compound  space group  method  remark  energy of mixing ΔE_mix (reference states: ZrTaNb6 and ZrVNb6, both in space group Amm2) [meV/atom]
Zr2TaVNb12  Imm2  r2SCAN+SOC  doubtful: it includes the strain energy of another functional's geometry  -0.660